reaction TiI4* → TiI3* + I* on Al-terminated γ-TiAl(110) precovered with 3.7 CH3CH(CH2)CH3 per nm², in-plane cell area 1.37 nm²
functional: harmonic transition-state theory on rev-vdW-DF2
remark: this method missed its lab check on clean surfaces' barriers; the surface itself rearranges; the layer rearranges into a higher form than its reference, and a lower one may exist; may include a further rebuilding of the surface; may be too fast, as any rise to the separated fragments isn't counted; DFT didn't follow the whole path
decadic logarithm of the reactive sticking coefficient at 300 °C in the absence of blocking by the layer: -11.4